Computed values

One impact of a neutral 14.3 eV Xe atom on clean Pt(111) surface (θ<sub>i</sub> = 45° from the normal, impact parameters b<sub>1</sub> = 0.94 Å and b<sub>2</sub> = 1.90 Å (both top-layer Pt), T<sub>s</sub> = 0 K, at F<sub>max</sub> on the projectile) was studied in r²SCAN molecular dynamics (remark: one trajectory, not a mean), where its force on the incident particle equals 17.3 eV/Å, its internuclear distance between the projectile and the closest Pt atom equals 2.06 angstrom, its depth of the projectile relative to the highest host atom (positive below, negative above) equals -1.58 angstrom and its instantaneous projectile kinetic energy equals 6.70 eV.
One impact of a neutral 25 eV Ne atom on GaN(0001), with three Cl for every four top Ga atoms (incident along the normal, on a line that passes 1.42 Å from Cl 1.8 Å above the top and 0.16 Å from Ga 0.1 Å below the top, slab at 0 K, at the moment of the greatest force on the projectile) was studied in r²SCAN molecular dynamics (remark: one trajectory, not a mean), where its force on the incident particle equals 21.1 eV/Å, its internuclear distance between the projectile and the closest N atom equals 1.58 angstrom, its depth of the projectile relative to the highest host atom (positive below, negative above) equals -0.72 angstrom and its instantaneous projectile kinetic energy equals 8.69 eV.
Within r²SCAN molecular dynamics, one impact of a neutral 35 eV Ar atom on clean monoclinic HfO<sub>2</sub>(-111) surface (incident along the normal, on a line that passes 0.80 Å from O 1.2 Å below the top and 1.59 Å from Hf 1.2 Å below the top, slab at 0 K, at the moment of the greatest force on the projectile) (remark: one trajectory, not a mean) is found to have a force on the incident particle of 33.2 eV/Å, an internuclear distance between the projectile and the closest O atom of 1.74 angstrom, a depth of the projectile relative to the highest host atom (positive below, negative above) of 0.39 angstrom and an instantaneous projectile kinetic energy of 8.80 eV.
Within r²SCAN molecular dynamics, one impact of a neutral 25 eV H atom on rearranged form of amorphous SiO2 with F (incident along the normal, aimed at a point 0.1 Å from the highest Si atom, on a line that passes 0.89 Å from F 0.8 Å above the top and 0.10 Å from Si 0.4 Å below the top, slab at 0 K, at the moment of the greatest force on the projectile) (remark: one trajectory, not a mean; a learned potential made the glass) is found to have a force on the incident particle of 71.2 eV/Å, an internuclear distance between the projectile and the closest Si atom of 0.78 angstrom, a depth of the projectile relative to the highest host atom (positive below, negative above) of -0.27 angstrom and an instantaneous projectile kinetic energy of 5.56 eV.
Within r²SCAN molecular dynamics, one impact of a neutral 50 eV Ar atom on clean W(110) surface (perpendicular incidence, nominal impact point 0.1 Å from the topmost W, incidence axis 0.10 Å from W in the top layer and 1.48 Å from W 2.1 Å below that layer, T<sub>s</sub> = 0 K, evaluated at the projectile's force maximum) (remark: one trajectory, not a mean) is found to have a force on the incident particle of 157.7 eV/Å, an internuclear distance between the projectile and the closest W atom of 1.33 angstrom, a depth of the projectile relative to the highest host atom (positive below, negative above) of -1.28 angstrom and an instantaneous projectile kinetic energy of 2.98 eV.
Within r²SCAN molecular dynamics, one impact of a neutral 15 eV Ar atom on Si(100)-(2×1), with one Cl on each dimer atom (incident along the normal, aimed at a point 0.1 Å from the middle of the widest gap between the top atoms, on a line that passes 1.90 Å from Si 1.2 Å below the top and 0.15 Å from Si 2.5 Å below the top, slab at 0 K, at the moment of the greatest force on the projectile) (remark: one trajectory, not a mean) is found to have a force on the incident particle of 11.4 eV/Å, an internuclear distance between the projectile and the closest Si atom of 1.88 angstrom and a depth of the projectile relative to the highest host atom (positive below, negative above) of 0.78 angstrom.
One impact of a neutral 15 eV Ar atom on MoS<sub>2</sub> in the monolayer limit (incident along the normal, aimed at a point 0.1 Å from the middle of the widest gap between the top atoms, on a line that passes 1.73 Å from S at the top and 1.87 Å from S at the top, slab at 0 K, at the moment of the greatest force on the projectile) was studied in r²SCAN molecular dynamics (remark: one trajectory, not a mean), where its force on the incident particle equals 12.1 eV/Å, its internuclear distance between the projectile and the closest S atom equals 2.12 angstrom, its depth of the projectile relative to the highest host atom (positive below, negative above) equals -0.85 angstrom and its instantaneous projectile kinetic energy equals 5.00 eV.